DFT results

1. gas-phase conversion of AlF3 to Al(SiHCl2)F2 via silylation by SiH2Cl2 with release of HF: PW6B95-D3(BJ)//ωB97X-D3(BJ) (remark: not checked against measurements) heat of reaction ΔH at 298 K 167.9 kJ mol⁻¹
2. tetragonal BaTiO3 (P4mm), interstitial Cu atom, with the pure elements as reservoirs: HSE06 (remark: the perfect host is probably unstable at 0 K; a lower state may be missing; not checked against measurements) formation energy for E_F in the middle of the band gap 1.83 eV, ground-state defect charge for E_F − E_V = E_g/2 2 e, charge-state +3 formation energy (E_F at the VB maximum) -2.50 eV, charge-state +2 formation energy (E_F at the VB maximum) -1.53 eV, charge-state +1 formation energy (E_F at the VB maximum) 1.08 eV
3. amorphous In-Ga-Zn-O (In:Ga:Zn = 1:1:4), In atom (neighbours O at 2.11, 2.13, 2.14, 2.22 and 2.27 Å; H at 1.98 Å; nearest metal Zn at 3.15 Å; 1.98 Å from the defect) at interstitial H (charge 0; as H on metal; nearest metals Zn at 1.7 Å, In at 2.0 Å, Zn at 2.7 Å, In at 2.8 Å and Zn at 3.2 Å): HSE06 on r2SCAN geometries (remark: a learned potential made the glass; the structure isn't a minimum in HSE06; this method's Ga and In couplings were 30 to 70% too small in two measured radicals; the isotropic part lacks core polarization; this form is never the stable one in HSE06) isotropic ¹¹⁵In HFCC -368 MHz, principal ¹¹⁵In hyperfine coupling constant of least magnitude -339 MHz, ¹¹⁵In HFCC (intermediate-magnitude principal component) -381 MHz, largest-magnitude eigenvalue of the In-115 hyperfine matrix -384 MHz
4. bare Ir(111) facet, reaction RuCp2 → Ru(C5H5)* + C5H5* (dissociative adsorption), 1.02 nm² cell: rev-vdW-DF2//r2SCAN+rVV10 (remark: not checked against measurements; crowded by its periodic images) energy of the product relative to the separated reactants -2.62 eV
5. single Ru adatom on Mo(110) with 0.25 ML In substituted into the top layer: transition-state theory on PBEsol with r2SCAN+rVV10's prefactor (remark: not checked against measurements; the added element's arrangement is assumed) hop frequency per pathway in the easiest direction at 25 °C 5.1e-15 s⁻¹, hop frequency per pathway in the easiest direction at 100 °C 1.1e-09 s⁻¹, hop frequency per pathway in the easiest direction at 250 °C 0.0013 s⁻¹, hop frequency per pathway in the easiest direction at 400 °C 3.0 s⁻¹
6. rock-salt TiN (Fm-3m), C on N's site: PBEsol (remark: not checked against measurements) isotropic elastic dipole (positive for lattice expansion) 2.2 eV
7. Cl in place of Al at the Σ = 9 (221) symmetric tilt grain boundary (tilt axis [1-10]) in CsCl-type NiAl, one solute atom per 0.74 nm²: r²SCAN (remark: not checked against measurements) minimum segregation energy over all sites, relative to a substitutional site in bulk NiAl (negative if bound) -1.73 eV
8. Zr4Al3 (P6/mmm), Zr-Al divacancy: RPBE + transition-state theory with r2SCAN vibrations (remark: the same calculation in r2SCAN missed its lab check on diffusion in compounds) log10 of the defect diffusivity in the basal plane in cm²/s at 300 °C -14.7